Calculated properties

The reaction SiH4(g) → SiH3* + H* (dissociative adsorption) at the two atoms of one dimer (bare Si and bare Si) on otherwise bromine-terminated Si(001) 2x1 surface (periodic surface cell, 2.36 nm²) was studied in transition-state theory on RPBE//r²SCAN+rVV10 (remark: r2SCAN+rVV10 missed its lab check on barriers), where its lg(r/s⁻¹) per free surface site, gas → TS, 1 Torr, 400 °C equals -0.2, its lg(r/s⁻¹) per free surface site, gas → TS, 1 Torr, 600 °C equals 0.5, its lg(r/s⁻¹) per free surface site, gas → TS, 1 Torr, 800 °C equals 1.0 and its lg(r/s⁻¹) per free surface site, gas → TS, 1 Torr, 1000 °C equals 1.3.

Within transition-state theory on ωB97M-V//r²SCAN+rVV10, the reaction O-H* + Si(nPr)Cl3 → O-Si(nPr)Cl2* + HCl (first ligand exchange) on a-SiO2 with 4.1 OH/nm² (periodic surface cell, 1.45 nm²) (remark: r2SCAN+rVV10 missed its lab check on barriers; a higher saddle may lie on the way; one patch of a glass that a learned potential made) is found to have a lg(r/s⁻¹) per free surface site, gas → TS, 1 Torr, 100 °C of -8.5, a lg(r/s⁻¹) per free surface site, gas → TS, 1 Torr, 200 °C of -7.0, a lg(r/s⁻¹) per free surface site, gas → TS, 1 Torr, 300 °C of -6.0, a lg(r/s⁻¹) per free surface site, gas → TS, 1 Torr, 400 °C of -5.3, a log10[k(100 °C)/s⁻¹], starting from the adsorbed state of -6.6 and a log10[k(200 °C)/s⁻¹], starting from the adsorbed state of -2.8.